First-principles data

AlFe3Ni2O8 [Imma, no. 74] by r2SCAN => shear modulus 78 GPa, Young's modulus 208 GPa
CrBi2SbS6 [P21/m, no. 11] by r²SCAN+rVV10 => volume 23.4 Å³/atom
Cs3SbTe4 [I-43m, no. 217] by r²SCAN+rVV10 => volume 46.5 Å³/atom
Mn4Ni3PdCu8 [P4/mmm] by r2SCAN => formation energy -0.11 eV/atom
WMn2O7 [C2/c, no. 15] by r²SCAN+U+rVV10 => density 6.64 g/cm³, energy above competing phases 67 meV/atom
AgMnAs [P4/nmm, no. 129] by r2SCAN => formation energy -0.21 eV/atom
Ga2Sc6N [Fm-3m, no. 225] by r2SCAN => formation energy -0.83 eV/atom
MoGa2B [P2/c] by r2SCAN => formation energy -0.24 eV/atom
ZnLiGe3 [Pmc21, no. 26] by r2SCAN => formation energy -0.05 eV/atom
FeO [P21/c, no. 14] by r2SCAN => spin polarisation of a current along its best direction 0.00 %, largest altermagnetic splitting 0.00 eV, mean altermagnetic splitting 0.000 eV, lead of the best altermagnetic order over the best other -20.6 meV per magnetic atom
Mo2YN5 [C2/c, no. 15] by r2SCAN => volume 10.8 Å³/atom
Sn2Be2As3P [C2, no. 5], (1 1 -1) surface, alternative termination by r²SCAN+rVV10 => surface energy 1.02 J/m2
FeNiHTeO6 [P21, no. 4] by r²SCAN+U => formation energy -1.30 eV/atom
Co4Ge [R-3m, no. 166] by r2SCAN => largest atomic moment 1.95 μB, magnetisation 1.41 T, size of the spin polarisation at Fermi level 61 %, lead of parallel spins over the best other order 72 meV per magnetic atom
BeCo2 [Pnma, no. 62] by PBEsol+DMFT at 600 K with a fixed double counting => magnetic ions' share of the states at the poorer edge of the gap by DMFT, taken as 0 if there is no gap or a wide band sets it 0.00 %
ZnRbSb [P63/mmc, no. 194] by evGW0 => calculated band gap 1.42 eV